DFT results

Task: estimate the DFT (r2SCAN) result for the heterojunction formed by Si0.5Ge0.5 on (110)-oriented Si (remark: the alloy is an ordered stand-in).
Answer: valence band offset (Si0.5Ge0.5 less Si) 0.40 eV and conduction band offset (Si0.5Ge0.5 less Si) -0.02 eV